Simulation summary

We ran HSE06 on r2SCAN+rVV10 geometries on an unsupported (111) nanosheet of 4 cation layers taken from the cubic P-43m polymorph of HfO2 (bare, held to its symmetry) (remark: not checked against measurements) and found that its energy of the parent bulk crystal relative to the bulk monoclinic (P21/c) phase is 183.9 meV per cation.